Simulation summary

r2SCAN+U+rVV10 gives CoHfCl6 (#15) a formation energy from the elements of -1.7 eV per atom.
HSE06 gives the N–vacancy complex (NTe–VTe) in ZnTe (remark: the host may rearrange around N_Te–v_Te(-1); N_Te–v_Te can rearrange into a lower defect) a metastable transition level ε(-/0) measured from the VBM of 0.80 eV and a metastable transition level ε(-/0) measured down from the CBM of 1.44 eV.
r2SCAN with HSE06 band edges predicts that P vacancy in MgBeSn2P4 (I-4) has a ZPL position for hole capture by a center of charge -1 of 0.96 eV, a lattice reorganization energy λ (h⁺ capture, initial q = -1) of 0.21 eV, a mean energy of the phonons coupled to hole capture by a centre of charge -1 of 27 meV, a lower-bound Huang-Rhys factor for capture of a hole by the defect with charge -1 of 7.9, a classical hole capture barrier (q = -1) of 0.65 eV and a luminescence peak if a centre of charge -1 captures a hole radiatively of 0.75 eV.
r2SCAN+rVV10 gives the (110) facet of Sr3LaP3 (#198) (top layer P, then Sr2P, from the bulk band edges) an ionization potential (IP) of 3.7 eV.